## HBr adsorbed on Mo(321) precovered with 7.2 Br per nm², 1.11 nm² cell
rev-vdW-DF2 results
smallest bond length between Br of the adsorbate and Mo of the surface: 2.81 Å
d_Br–H of the adsorbed species: 1.47 Å